Q: What does HSE give for a neutral tungsten vacancy defect (5-fold site) in W2CrTeO12 (space group P1, triclinic) (32-atom cell, chemical potentials of the pure elements)?
A: The ΔE_f is 17.33 eV.

Q: What does r2SCAN+rVV10 give for the neutral copper self-interstitial in CuHgInTe3 (space group Cm, monoclinic) (36-atom cell, chemical potentials of the pure elements) (remark: doubtful)?
A: The ΔE_f is 1.22 eV.

Q: What does HSE give for a neutral O vacancy (site 2 of 4) in Al2TaNbO8 (space group C2) (24-atom cell, from the pure elements) (remark: doubtful: it includes the strain energy of another functional's geometry)?
A: The ΔE_f is 5.50 eV.

Task: estimate the BEEF-vdW result for a neutral Si vacancy (site 3 of 4) in W3Ti5Si8 (space group Pmm2) (32-atom cell, from the pure elements) (remark: doubtful: it includes the strain energy of another functional's geometry).
Answer: ΔE_f 2.63 eV

Q: What does r²SCAN give for a neutral Rh vacancy in RhPt2 (space group I4/mmm) (27-atom cell, Pt-rich)?
A: The ΔE_f is 0.61 eV.

Q: What does HSE give for a neutral C interstitial in Ti3HfCN3 (space group Amm2) (32-atom cell, from the pure elements) (remark: doubtful: it includes the strain energy of another functional's geometry)?
A: The ΔE_f is 4.92 eV.

Q: What does GGA-PBEsol give for a neutral nitrogen vacancy defect (next to 3 Hf and 3 Ti) in Ti5Hf2C2N5 (space group P-1, triclinic) (28-atom cell, chemical potentials of the pure elements)?
A: The ΔE_f is 3.01 eV.

Q: What does r2SCAN+rVV10 give for a neutral Sb interstitial in RbSbS2 (space group P-1) (32-atom cell, from the pure elements) (remark: doubtful: it includes the strain energy of another functional's geometry)?
A: The ΔE_f is 2.04 eV.